Computed values

YAuS3 [C2/c] was studied in DFT-PBE, where its V/N equals 24 Å³ per atom.